Computed values

1. S1 Se3 Sn1 Ti1, neutral vacant S site (Va_S) (3-fold site) in a sheet, 36 atoms/cell: DFT (PBEsol) (remark: doubtful) density of electronic states g(E) within roughly 0.4 eV on either side of the Fermi level 0.239 states/eV per atom
2. tetragonal ordered BeSn₀.₅Si₀.₅As₂ (space group I4̄), Ga substitutional on Be (Ga_Be) (site 2 of 2), 1-in-10 replacement: r2SCAN meta-GGA ΔE_sub 0.94 eV
3. tetragonal Ag1 As4 Cu3 La2 (space group P4̄m2): r²SCAN+D3(BJ)-ATM density of electronic states g(E) within roughly 0.4 eV on either side of the Fermi level 0.186 states/eV per atom
4. AlB2-type VB2 (space group P6/mmm), neutral C interstitial, 24-atom cell: DFT (PBEsol) density of electronic states g(E) within roughly 0.4 eV on either side of the Fermi level 0.360 states/eV per atom
5. stannite-type copper cadmium tin selenide, Si substitutional on Se (Si_Se), 1-in-16 replacement: r2SCAN meta-GGA ΔE_sub 2.49 eV
6. cubic ordered In₀.₇₅Ga₀.₂₅Bi (space group P4̄3m), Zn substitutional on Ga (Zn_Ga), 1-in-4 replacement: DFT-LDA density of electronic states g(E) within roughly 0.4 eV on either side of the Fermi level 0.452 states/eV per atom
7. MnFe3Pt4Ni8 (space group Pmm2), Au substituting for Pt (site 2 of 4), 25% Au: DFT (PBEsol) a 3.650 Å, unit-cell edge length b 3.632 Å, c-axis length 14.63 Å, ⟨d⟩ from the doped site to its 12 NNs 2.637 Å, volume change per atom 0.887 %
8. tetragonal Co2 Ti3(110) surface (space group P4/mmm), 8.3-Å-thick slab: r2SCAN meta-GGA (remark: doubtful) spin polarization near the Fermi level 17.28 %